At the HSE06 level, an interstitial C defect in the near-interface region of a SiO₂/4H-SiC(1-100) stack (2.4 Å into the 4H-SiC from interface 1, bonded to 1 C + 2 Si at charge +2, bonded to 1 C + 3 Si at charge -2) (remark: one site in one model; the defect moves or rebonds away from this site; its depth differs with its charge; this method missed its lab check) shows a Fermi level above the amorphous SiO₂ VBM at which charge states 0 and -1 have equal formation energy of 4.66 eV and an EC − Et (0/-1, a-SiO₂) of 2.82 eV.